α-cristobalite SiO2(101) surface with 4.9 single silanol groups per nm², band of the skeletal bend at C bonded to O and Ru (mixed with the skeletal bend at Ru bonded to seven C and O; the 3rd highest in wavenumber of 3 such; one mode per cell) at the reacting site before the step O-Ru(C5H5)(CO)2* + H2O → O-Ru(OH)(CO)2* + CpH (earlier: RuCpEt(CO)2 binds at O-H and loses Et as C2H6), cell area 1.6 nm² / r2SCAN+rVV10 (remark: not checked against measurements) / out-of-plane IR intensity per cell: 5.4 km/mol